Computed values

HISS predicts that a V_{In}-F_{i} pair in bixbyite In2O3 (space group #206) (6-fold O-coordinated In site, mean distance 2.19 Å, total magnetic moment 1 μB for q = -1 and 0 μB for q = -2) (remark: one charge is never the lowest (negative U); the same atoms are lower as another defect; it has rearranged away from the named sites; this method missed its lab check) has a (-/2-) CTL above the VBM of 1.95 eV and a (-/2-) CTL below the CBM of 1.60 eV.
DFT-r2SCAN gives the point defect Re_{Mo} in 2H-MoS2 (space group #194) (total magnetic moment 0 μB for q = +1 and 1 μB for q = 0) (remark: probably too deep; this method missed its lab check) a (+/0) CTL above the VBM of 0.81 eV and a donor ionization energy (+/0) of 0.18 eV.
DD-PBE0 on r2SCAN geometries gives an added Ir atom in a-Si4O5N2 (most stable site in each amorphous cell, cell-averaged) (remark: not checked against measurements; a learned potential made the glass) a (3+/2+) CTL above the VBM of 0.83 eV, a (2+/+) CTL above the VBM of 1.75 eV, a (+/0) CTL above the VBM of 2.92 eV and an acceptor ionization energy (0/-) of 4.59 eV.
DD-r2SCAN predicts that a Li_{Ga}-H_{i} pair in alpha-GaN (lowest-energy configuration for each charge state) (remark: not checked against measurements) has an acceptor ionization energy (0/-) of 0.85 eV, a dε(0/-1)/dP, referenced to the VBM of -7 meV/GPa and a pressure coefficient of EC − ε(0/-1) of 45 meV/GPa.
DD-r2SCAN gives a C_{B}-O_{N} pair in cubic BN (lowest-energy configuration for each charge state) (remark: not checked against measurements) a (+/0) CTL above the VBM of 4.78 eV, a dε(+1/0)/dP, referenced to the VBM of 3 meV/GPa and a pressure coefficient of EC − ε(+1/0) of 1 meV/GPa.
HISS gives a Si_{Hf}-V_{O} pair in baddeleyite-type HfO2 (3-fold Hf-coordinated O site, mean distance 2.08 Å, total magnetic moment 1 μB for q = +1 and 0 μB for q = 0, metastable configuration for q = +1) (remark: one charge is never the lowest (negative U); this method missed its lab check) a (+/0) CTL above the VBM of 4.06 eV and a donor ionization energy (+/0) of 2.51 eV.
HISS gives a Sn_{Si}-V_{Si} pair in α-quartz SiO2 (space group #154) (total magnetic moment 0 μB for q = 0 and 1 μB for q = -1) (remark: the same atoms are lower as another defect; this method missed its lab check) an acceptor ionization energy (0/-) of 3.67 eV and a (0/-) CTL below the CBM of 5.31 eV.
r2SCAN with HSE06 band edges gives the point defect Ta_{i} in hafnon (HfSiO4) (remark: a lower state may be missing; spin-orbit coupling matters here, and is left out; less sure for a partly filled d or f shell; an unsure finite-size correction; the host's gap may be too narrow) a (5+/4+) CTL above the VBM of 2.18 eV, a (5+/4+) CTL below the CBM of 5.06 eV, a (4+/3+) CTL above the VBM of 2.89 eV, a (4+/3+) CTL below the CBM of 4.35 eV, a (3+/2+) CTL above the VBM of 3.79 eV and a (3+/2+) CTL below the CBM of 3.46 eV.
DD-r2SCAN gives Ag on Al's site in α-Al2O3 (space group R-3c) (net spin 1 μB at charge +1 and 2 μB at charge 0) a (+/0) CTL above the VBM of 2.00 eV and a donor ionization energy (+/0) of 8.15 eV.
DFT-HSE06 gives the point defect Bi_{S} in greenockite (CdS) (remark: spin-orbit coupling matters here, and is left out; not checked against measurements) a (3+/+) CTL above the VBM of 0.61 eV, a (3+/+) CTL below the CBM of 1.61 eV, a (+/0) CTL above the VBM of 0.92 eV, a donor ionization energy (+/0) of 1.31 eV, an acceptor ionization energy (0/-) of 1.45 eV and a (0/-) CTL below the CBM of 0.78 eV.
DD-r2SCAN predicts that Re on Ga's site in beta-Ga2O3 (space group C2/m) (on the Ga site with 6 O neighbours at a mean 2.00 Å, net spin 2 μB at charge +2 and 3 μB at charge +1) has a (2+/+) CTL above the VBM of 2.24 eV and a (2+/+) CTL below the CBM of 3.30 eV.
DFT-r2SCAN predicts that a S_{O}-S_{O} pair in wurtzite ZnO (space group #186) (lowest-energy configuration for each charge state) (remark: the pair may not be bound; one charge would lose its carrier to a band; not checked against measurements) has a (2+/0) CTL above the VBM of -0.35 eV, a dε(+2/0)/dP, referenced to the VBM of -15 meV/GPa and a pressure coefficient of EC − ε(+2/0) of 26 meV/GPa.
DFT-r2SCAN gives a pair made of a chlorine-on-carbon substitution and a vanadium-on-silicon substitution in 4H-SiC (on the quasi-cubic site of C and the quasi-cubic site of Si, net spin 1 μB at charge +3 and 2 μB at charge +2) (remark: this method missed its lab check) a (3+/2+) CTL above the VBM of 0.41 eV and a (3+/2+) CTL below the CBM of 2.20 eV.
DD-RSH-CAM gives the point defect As_{O} in inverse spinel Zn2SnO4 (space group #91) (site 8d, coordination Zn ×3, Sn ×1, d_avg = 2.04 Å) (remark: the host's gap may be too wide; this method missed its lab check) a (5+/3+) CTL above the VBM of 2.87 eV, a (5+/3+) CTL below the CBM of 1.91 eV, a (3+/+) CTL above the VBM of 3.12 eV and a (3+/+) CTL below the CBM of 1.66 eV.
r2SCAN with HSE06 band edges gives the point defect Ag_{i} in C-type Dy2O3 (remark: a lower state may be missing; the guest may have taken a host atom's site; less sure for a partly filled d or f shell; the carriers may be the host's own; the host's gap may be too narrow) a (+/-) CTL above the VBM of 4.29 eV and a (+/-) CTL below the CBM of 1.17 eV.
HISS predicts that a Si_{Ga}-V_{Ga} pair in monoclinic indium gallium zinc oxide (InGaZnO4) (space group #10) (ordered cations, spin moment of 1 μB in the +1 charge state and 0 μB in the 0 charge state) (remark: one charge is never the lowest (negative U); this method missed its lab check) has a (+/0) CTL above the VBM of 2.16 eV and a donor ionization energy (+/0) of 1.88 eV.